{"formula": "Mg4Sc5Au", "sg": "P4/mmm", "case": "neutral V_Sc defect (site 1 of 3), 40 atoms/cell", "xc": "BLYP", "mean density of states in a window of roughly ±0.4 eV centred on E_F [states/eV per atom]": 1.107}
{"formula": "Co4Cu", "sg": "I4/mmm", "xc": "vdW-DF-cx", "mean density of states in a window of roughly ±0.4 eV centred on E_F [states/eV per atom]": 1.162, "spin polarization near the Fermi level [%]": -63.90, "largest local spin magnetic moment μ_spin [Bohr magnetons]": 1.592}
{"formula": "Na2TlInS4", "sg": "P2/m", "case": "neutral Tl vacancy, 32-atom cell, from the pure elements", "xc": "SevenNet-0+D3(BJ) (machine-learned potential)", "defect formation energy [eV]": 3.11}
{"formula": "monoclinic Ga2S3", "sg": "Cc", "case": "Se_Ga defect (site 2 of 2), 8.33% Se substitution", "xc": "DD-r2SCANH", "calculated largest E_g near the Fermi energy [eV]": 1.359, "calculated E_LUMO − E_HOMO [eV]": 1.294, "total magnetization of the cell [Bohr magnetons]": 1, "largest local spin magnetic moment μ_spin [Bohr magnetons]": 0.329, "measured": "undoped Ga2S3 (Cc): band gap 2.8 eV"}
{"formula": "NiCu2Sb4", "sg": "C2/m", "xc": "PET-OMat-S (machine-learned potential)", "remark": "doubtful: the cells may differ in a second way, such as a distortion that only some of them made, so their differences needn't come from the stated change", "volume per atom [Å³ per atom]": 20.4}
{"formula": "La2YB6", "sg": "R-3m", "xc": "PBEsol", "bulk modulus B_0 [GPa]": 136}
{"formula": "HfTiV2O8", "sg": "Cmmm", "xc": "HSE06", "magnetic moment [μ_B/atom]": 0.17}
{"formula": "Pd5Au4Ag2", "sg": "P-1", "case": "(100) facet, film 14.3 angstroms in thickness", "xc": "PBEsol", "mean density of states in a window of roughly ±0.2 eV centred on E_F [states/eV per atom]": 0.576}
{"formula": "2H-SnS2", "sg": "P-3m1", "case": "Te substituting for S, 1 in 18", "xc": "r2SCAN+D3(BJ)", "substitution energy E_sub [eV]": 0.95}
{"formula": "ordered Ta0.75Nb0.25P", "sg": "Imm2", "case": "neutral V_P defect (next to 1 Nb and 5 Ta), 32-atom supercell, referenced to the pure elements", "xc": "MACE-MPA-0 (machine-learned potential)", "defect formation energy [eV]": 3.31}
{"formula": "CdHg3S2Te2", "sg": "R3m", "xc": "PBEsol", "E_f [eV atom⁻¹]": -0.19}
{"formula": "NbVCo2Ge2", "sg": "Pm", "case": "Fe_Co defect (site 1 of 8), 1 in every 16 substituted", "xc": "r2SCAN+rVV10", "total magnetization of the cell [Bohr magnetons]": 1, "largest local spin magnetic moment μ_spin [Bohr magnetons]": 1.202}
{"formula": "MgRh2In", "sg": "P4/mmm", "case": "neutral V_In defect, 32-atom supercell, referenced to the pure elements", "xc": "LDA+SOC", "remark": "doubtful: it includes the strain energy of another functional's geometry", "defect formation energy [eV]": 4.57}
{"formula": "FeGa3", "sg": "P42/mnm", "xc": "HSE06", "calculated largest E_g near the Fermi energy [eV]": 0.985, "calculated E_LUMO − E_HOMO [eV]": 0.985}
{"formula": "Sr-åkermanite (Sr2MgSi2O7)", "sg": "P-421m", "case": "Lu_Sr defect, 1 in every 8 substituted", "xc": "r2SCAN+rVV10", "remark": "doubtful", "substitution energy E_sub [eV]": 2.14}
{"formula": "Ag2HfCl6", "sg": "P-31m", "case": "2D slab, 3L", "xc": "HSE06+D3", "calculated direct band gap [eV]": 4.173}
{"formula": "ZrNi2In5", "sg": "I4/mmm", "case": "(100) surface, 4.3 Å film", "xc": "PBEsol", "specific surface energy [J/m^2]": 1.19}
{"formula": "Ta2V2CN3", "sg": "P3m1", "case": "(11-20) facet, film 6.2 angstroms in thickness", "xc": "r2SCAN", "mean density of states in a window of roughly ±0.2 eV centred on E_F [states/eV per atom]": 0.482}
{"formula": "LiBaGaP2", "sg": "C2/m", "case": "(110) facet, film 7.6 angstroms in thickness", "xc": "LDA", "remark": "doubtful: it includes the strain energy of another functional's geometry", "specific surface energy [J/m^2]": 1.03}
{"formula": "PdAu4Ag4", "sg": "I4/mmm", "xc": "PBEsol", "bulk modulus B_0 [GPa]": 152}
{"formula": "Mg3Y3PtSi2", "sg": "P-62m", "case": "(10-10) facet, film 6.2 angstroms in thickness", "xc": "r2SCAN+SOC", "specific surface energy [J/m^2]": 1.38}
{"formula": "LaTiNi2Ge2", "sg": "P-3m1", "case": "(11-20) surface, 8.2 Å film", "xc": "r2SCAN", "mean density of states in a window of roughly ±0.2 eV centred on E_F [states/eV per atom]": 0.855}
{"formula": "V5Rh4Pd", "sg": "P4/mmm", "case": "Ti_V defect (site 1 of 3), 10% Ti substitution", "xc": "OFR2", "mean density of states in a window of roughly ±0.4 eV centred on E_F [states/eV per atom]": 1.100}
{"formula": "TiNbCN", "sg": "C2/m", "case": "(110) facet, film 7.8 angstroms in thickness", "xc": "r2SCAN", "vacuum work function [eV]": 3.11}
{"formula": "ScZrTe", "sg": "P4/nmm", "case": "Hf_Sc defect, 1 in every 8 substituted", "xc": "r2SCAN", "mean density of states in a window of roughly ±0.4 eV centred on E_F [states/eV per atom]": 0.643}
{"formula": "LaCoSb2", "sg": "P4/nmm", "case": "(101) facet, film 11.9 angstroms in thickness", "xc": "HSE06", "remark": "doubtful", "vacuum work function [eV]": 4.15}
{"formula": "MgZr2Ir3", "sg": "P4/mmm", "case": "Ru_Ir defect (next to 6 Ir, 4 Mg and 4 Zr), 1 in every 12 substituted", "xc": "HSE06", "mean density of states in a window of roughly ±0.4 eV centred on E_F [states/eV per atom]": 0.335}
{"formula": "Pt2B", "sg": "P63/mmc", "case": "Be substituting for Pt, 1 in 16", "xc": "PET-OMAD-S (machine-learned potential)", "substitution energy E_sub [eV]": 0.37}
{"formula": "TiZrCN", "sg": "R3m", "case": "neutral V_Ti defect, 28-atom supercell, referenced to the pure elements", "xc": "MACE-MPA-0 (machine-learned potential)", "defect formation energy [eV]": 5.57}
{"formula": "ordered In0.5Al0.5As", "sg": "P3m1", "case": "(11-20) facet, film 16.6 angstroms in thickness", "xc": "HLE16", "EA [eV]": 4.83}
{"formula": "Pt2Pd4In", "sg": "C2/m", "case": "(110) facet, film 10.7 angstroms in thickness", "xc": "HSE06", "mean density of states in a window of roughly ±0.2 eV centred on E_F [states/eV per atom]": 0.630}
{"formula": "CoPd2", "sg": "I4/mmm", "case": "(001) facet, film 22.2 angstroms in thickness", "xc": "HSE06", "mean density of states in a window of roughly ±0.2 eV centred on E_F [states/eV per atom]": 0.285, "spin polarization near the Fermi level [%]": -22.14, "largest local spin magnetic moment μ_spin [Bohr magnetons]": 2.460}